First-principles data

r2SCAN+SOC gives Mg₂Pt₄Y₃Ca [C2] a density of states within about 0.2 eV of the Fermi level of 0.568 states/eV per atom.
AM05 predicts that Ni₃W [P6₃/mmc] has a density of states within about 0.2 eV of the Fermi level of 0.961 states/eV per atom.
LDA predicts that FeB-type titanium monosilicide has a density of states within about 0.2 eV of the Fermi level of 0.316 states/eV per atom.
MS-PBEl gives V₃Zr₃SiAs₂ [P6̄2m] (same cell size and shape as Zr₃Ti₃SiAs₂) a density of states within about 0.2 eV of the Fermi level of 0.598 states/eV per atom, a spin polarisation near the Fermi level of 13.89 % and a largest spin moment on one atom of 1.529 μB.
optB88-vdW gives InSi₅ [P4/mmm] (same cell size and shape as InAl₅) a density of states within about 0.2 eV of the Fermi level of 0.485 states/eV per atom.
HSE06 gives SrAu2Ga [R-3m] a density of states within about 0.2 eV of the Fermi level of 0.354 states/eV per atom, a mean Fermi velocity of 9.658 10⁵ m/s, a shear modulus (Hill average) of 23.79 GPa, a Young's modulus (Hill average) of 62.67 GPa, a Poisson's ratio (Hill average) of 0.317 and a longitudinal speed of sound in a polycrystal of 3.061 km/s.
r2SCAN gives Hg₂Li₂PSb [R3m] (same cell size and shape as Li₂Cd₂PSb) a density of states within about 0.2 eV of the Fermi level of 0.063 states/eV per atom.
LDA+U predicts that Ti₂CO [R3m] has a density of states within about 0.2 eV of the Fermi level of 0.178 states/eV per atom and a mean Fermi velocity of 2.728 10⁵ m/s.
HSE06 predicts that FeNb₅ [P4/mmm] has a density of states within about 0.2 eV of the Fermi level of 0.832 states/eV per atom, a spin polarisation near the Fermi level of 3.52 % and a largest spin moment on one atom of 2.841 μB.
r2SCAN+rVV10 gives NbSTe [P3m1] (same cell size and shape as VSTe) a density of states within about 0.2 eV of the Fermi level of 0.762 states/eV per atom.
HSE06 predicts that TaPt2 [Immm] (+1.2% shear strain between [100] and [010]) has a density of states within about 0.2 eV of the Fermi level of 0.419 states/eV per atom, a mean Fermi velocity of 7.419 10⁵ m/s, an energy relative to the unstrained cell of 1.172 meV/atom and a shear stress of 1.976 GPa.
r2SCAN gives Y4As3Sb [Cmmm] a density of states within about 0.2 eV of the Fermi level of 0.086 states/eV per atom.
rMS-RPBEl predicts that RuCoNiAl3 [P4mm] (-2% biaxial strain in the (110) plane) has a density of states within about 0.2 eV of the Fermi level of 0.344 states/eV per atom, an energy relative to the unstrained cell of 13.74 meV/atom and a mean in-plane stress, positive in tension of -9.221 GPa.
r2SCAN predicts that CoTeI [Pmmn] (external pressure of 3 GPa) has a density of states within about 0.2 eV of the Fermi level of 0.384 states/eV per atom.
TASK predicts that GaBi [Fm-3m] has a density of states within about 0.2 eV of the Fermi level of 0.523 states/eV per atom and a mean Fermi velocity of 12.98 10⁵ m/s.
LDA (VWN) gives VTa2W3 [P4/mmm] (on the lattice of TiTa2W3) a density of states within about 0.2 eV of the Fermi level of 0.829 states/eV per atom.